{"formula": "Ir in place of one Al atom 4.2 Å below the Al/Ru-terminated RuAl(110) surface", "xc": "rev-vdW-DF2", "height of the iridium atom over the uppermost atoms of the pristine surface [Å]": -4.21, "off-centre displacement of the iridium atom [Å]": 0.01, "shortest Ir–Ru distance [Å]": 2.61, "shortest Ir–Al distance [Å]": 2.97, "Ir Bader charge [e]": -0.51, "greatest distance moved by a host atom [Å]": 0.08}